Calculated properties

ScSb3Se4Te2 (Cm), Sb_i^{×}, 30-atom cell, μi = μi(pure element)
functional: PBE+D3(BJ)
defect formation energy: 2.5 eV

Li21Al2Ga12 intermetallic (P-1), near pair
functional: DFT (PBE)
remark: doubtful: it includes the strain energy of another functional's geometry
E_int of the pair (< 0 for attraction): 0.021 eV